First-principles data

Crystal  Case  Functional  Result
TaS2  sheet, -0.75% biaxial strain in its plane  DFT (PBE)  lowest optical phonon at the zone centre (negative if imaginary) 221.4 cm⁻¹
ZrMoS4  sheet, +2.4% biaxial strain in its plane  DFT (PBEsol)  ionization potential 6.24 eV